* I4/m Ti5Te4(100) on Pbcn MgTe2O5(001): r2SCAN+rVV10 with HSE06 band edges (remark: this method failed a lab check: a barrier's change between two metals on one substrate) φBn 0.99 eV, φBp 2.28 eV
* orthorhombic InI (111)/zircon-type HfSiO₄ (101) heterostructure: r2SCAN+rVV10 with HSE06 band edges valence band offset Ev(InI) − Ev(HfSiO₄) 3.28 eV, conduction band offset Ec(InI) − Ec(HfSiO₄) -2.59 eV
* crystalline HfC electrode on a-Al₂O₃: r2SCAN with HSE06 band edges (remark: a learned potential made the glass; doubtful) φBp 3.92 eV
* monoclinic Bi₂O₃ (010)/fergusonite GdNbO₄ (010) heterostructure: r2SCAN+rVV10 with HSE06 band edges (remark: 4f levels left out) valence band offset Ev(Bi₂O₃) − Ev(GdNbO₄) 1.64 eV